## bare W(110) slab, dicarbonyl(methylcyclopentadienyl)(nitrosyl)molybdenum adsorbed on a full inhibitor layer of bis(dimethylamino)dimethylsilane (bound by SiMe2(NMe2)2 → SiC4H12N* + C2H6N*; 1.3 per nm²), 1.48 nm² surface unit cell
r2SCAN+rVV10 results
nearest-neighbor distance from the molecule's O to surface W: 2.11 Å
nearest-neighbor distance from the molecule's N to surface W: 2.14 Å
Δz of the precursor's Mo from the undisturbed layer's top heavy atom, positive above it: 0.4 Å
net Bader charge of the adsorbed molecule: -1.25 e